* A15 tungsten: r²SCAN a-axis length 5.053 Å, ρ 18.93 g/cm^3, average nearest-neighbour interatomic distance 2.601 Å, minimum interatomic distance 2.527 Å [measured: a = 5.046 Å (β, cubic), density 19.1 g/cm³ (β (A15, Cr3Si type), pycnometric)]
* InGeTe₃ [P2₁/m]: r²SCAN lowest optical phonon frequency at Γ (imaginary shown as negative) 16.47 cm^-1
* Au₉PdPt₂ [P4/mmm], Zn_Au (site 2 of 4), 1 out of 18: BEEF-vdW average DOS within approximately ±0.4 eV of the Fermi level 0.347 states/eV per atom
* Ti3Cu4 [I4/mmm], Mg substituting for Ti (10-fold site), 1 in 15: r²SCAN a-axis length 3.115 Å, cell length c 19.81 Å, mean distance between the dopant and its 10 nearest neighbours 2.660 Å, volumetric strain based on volume per atom 0.206 %